Computed values

HISS+SOC gives Fr2Tl3InCl6 (Amm2) a calculated direct band gap of 3.366 eV.

PBEsol predicts that Ti2PtAu (P4/mmm) (on the lattice of Ti2PtPd) has a near-Fermi-level density of states (DOS, window half-width ≈ 0.2 eV) of 1.109 states/eV per atom, a mean magnitude of the group velocity on the Fermi surface of 3.916 10⁵ m/s, a maximum local spin moment of 0.000 Bohr magnetons, a direction-averaged Drude plasma frequency of 6.044 eV, an unscreened plasma energy in the basal plane of 6.014 eV and an unscreened plasma frequency along c of 6.102 eV.

optB88-vdW gives cubic Ni2Al (Fd-3m) a formation energy per atom of -0.27 eV atom⁻¹.

r²SCAN gives Sr2Sc3InO8 (Cm) (+0.75% biaxial strain in the (100) plane) a volume of 12.9 Å³/atom.

r²SCAN predicts that MoPt2Cu (Pmmm) has a volume of 14.4 Å³/atom.

PBEsol gives half-Heusler VCoSn (remark: doubtful) a directionally averaged hole effective mass (harmonic mean) of 1.532 m₀.

r²SCAN gives monoclinic Sr2YAgSe4 (P2/m) (under 2 GPa) a static dielectric constant ε0 of 15.5.

PBEsol predicts that cubic Ca3GeO5 (P-43m) (constrained to the Sr3GeO5 lattice) has a lowest optical phonon frequency at Γ (imaginary shown as negative) of -80.89 cm-1, an average high-frequency dielectric constant of 3.579, a static refractive index n(0) averaged over directions of 1.892 and a birefringence (ne − no) of 0.000.

PBEsol gives rhombohedral K3BiF6 (R3) (remark: doubtful) a directionally averaged hole effective mass (harmonic mean) of 5.640 m₀.

r²SCAN gives orthorhombic Pt2Pd2Hg (Immm) a calculated E_gap of 0.00 eV.

PBEsol predicts that trigonal SnSi3 (P3m1) (-3% strain applied along the [0001] axis) (remark: without LO-TO splitting) has a highest optical phonon frequency at Γ of 476 cm-1.

PBEsol predicts that W2SiGe3 (C2) (remark: without LO-TO splitting) has a highest optical phonon frequency at Γ of 317 cm-1.